First-principles data

SevenNet-0 (machine-learned potential) run on BaAlGeF [P4/nmm, no. 129] finished: volume = 22.8 Å³/atom